Simulation summary

Q: What does TASK give for the (11-20) Ca2SnTe3 surface (space group P-3m1) (4.5 Å film)?
A: The calculated band-gap energy is 3.04 eV.

Task: estimate the HSE12 result for a freestanding sheet of AsP3 (space group Pm) (4 layers) (remark: doubtful: the cells may differ in a second way, such as a distortion that only some of them made, so their differences needn't come from the stated change).
Answer: calculated band-gap energy 0.00 eV

Q: What does DFT (LDA) give for MgHf2Ir3 (space group P4/mmm)?
A: The calculated band-gap energy is 0.00 eV.

Task: estimate the HSEsol result for CuInSn2 (space group P4/mmm).
Answer: calculated band-gap energy 0.00 eV

Task: estimate the DFT-PBEsol result for BaNi2Ge (space group P63/mmc).
Answer: calculated band-gap energy 0.00 eV

Q: What does DFT-r2SCAN give for a (001)-oriented film of Ag4SnSe5 (about 8 Å thick)?
A: The calculated band-gap energy is 0.00 eV.

Task: estimate the DFT-HSE06 result for the (010) K3F2Br surface (space group Immm) (13.1 Å film).
Answer: calculated band-gap energy 4.86 eV

Task: estimate the DFT-r2SCAN result for BaScAuSe3 (space group P2_1/m).
Answer: calculated band-gap energy 0.39 eV

Task: estimate the DFT (LDA) result for the (110) MgNi2Ga surface (space group P4/mmm) (6.2 Å film).
Answer: calculated band-gap energy 0.00 eV

Task: estimate the HISS result for the (010) BaCuSbSe3 surface (space group P2_1/m) (6.2 Å film).
Answer: calculated band-gap energy 1.51 eV

Q: What does DFT-r2SCAN give for the (001) surface of CaIrInGa2Al (space group Pmma) (21.3 Å film)?
A: The calculated band-gap energy is 0.00 eV.

Q: What does DFT-HSE06 give for the (11-20) K4BeP2 surface (space group R-3m) (8.3 Å film)?
A: The calculated band-gap energy is 0.81 eV.

Q: What does DFT-HSE06 give for the (110) HfTiMoNi surface (space group F-43m) (4.4 Å film)?
A: The calculated band-gap energy is 0.00 eV.

Task: estimate the HISS result for the (11-20) CaAg2S2 surface (space group P-3m1) (4.1 Å film).
Answer: calculated band-gap energy 2.58 eV

Q: What does DFT-PBEsol give for the (001) surface of Y5GeTe4 (space group I4/m) (12.0 Å film)?
A: The calculated band-gap energy is 0.00 eV.

Q: What does HISS give for the (110) surface of Y5CuGa4 (space group P4/mmm) (4.9 Å film)?
A: The calculated band-gap energy is 0.00 eV.